{"compound": "reactant complex of the gas-phase oxygen transfer RhCp + N2O → RhOCp + N2", "system": "triplet", "method": "PW6B95-D3(BJ)//ωB97X-D3(BJ)", "remark": "not checked against measurements", "enthalpy at 298 K relative to the separated reactants [kJ/mol]": -71.8}
{"compound": "intermediate of the gas-phase ligand exchange Ni(acac)2 + BH3 → NiH(acac) + BH2OC(CH3)(CHC(CH3)(O))", "system": "triplet, with both the old and the new bonds; acac: acetylacetonate", "method": "r²SCAN-D4//ωB97X-D3(BJ)", "remark": "not checked against measurements; a ground state's spin is unsure", "enthalpy at 298 K relative to the separated reactants [kJ/mol]": -106.6}
{"compound": "the reactant complex of the gas-phase oxidative addition Co(CO)2(NO) + Si2H6 → Co(SiH3)2(CO)2(NO)", "system": "singlet", "method": "ωB97M-V//ωB97X-D3(BJ)", "remark": "not checked against measurements; spin-contaminated", "enthalpy at 298 K relative to the separated reactants [kJ/mol]": -60.0}
{"compound": "the reactant complex of the gas-phase abstraction InF3 + CH3 → InF2 + CH3F", "system": "doublet", "method": "PW6B95-D3(BJ)//ωB97X-D3(BJ)", "remark": "not checked against measurements", "enthalpy at 298 K relative to the separated reactants [kJ/mol]": -52.4}
{"compound": "the reactant complex of the gas-phase reaction HfCl4 + HOSiH2OSiH2OH → Hf(OSiH2OSiH2OH)Cl3 + HCl", "system": "singlet; second reactant: a molecular model of a pair of neighbouring silanols; surface modeled: silica", "method": "PBE0-D3(BJ)//ωB97X-D3(BJ)", "remark": "not checked against measurements", "enthalpy at 298 K relative to the separated reactants [kJ/mol]": -114.5}
{"compound": "reactant complex for MoCl5 + cyclo[NHSiH2NHSiH2] → Mo(NHSiH2NHSiH2Cl)Cl4 in the gas phase", "system": "doublet; second reactant: a molecular model of a silazane ring of two Si; surface modeled: silicon nitride", "method": "ωB97M-V//ωB97X-D3(BJ)", "remark": "not checked against measurements; a structure keeps a stray imaginary mode", "enthalpy at 298 K relative to the separated reactants [kJ/mol]": -91.9}
{"compound": "product complex (PC) for the ligand exchange WOF4(g) + AlCl3(g) → WOClF3(g) + AlCl2F(g)", "system": "singlet", "method": "PBE0-D3(BJ)//ωB97X-D3(BJ) (ωB97X-V for some structures)", "remark": "not checked against measurements", "enthalpy at 298 K relative to the separated reactants [kJ/mol]": -118.9}
{"compound": "pre-reactive complex for the oxidative addition reaction RuCl2(CO)2 + HCl → RuHCl3(CO)2 in the gas phase", "system": "singlet", "method": "ωB97M-V//ωB97X-D3(BJ)", "remark": "not checked against measurements", "enthalpy at 298 K relative to the separated reactants [kJ/mol]": -66.1}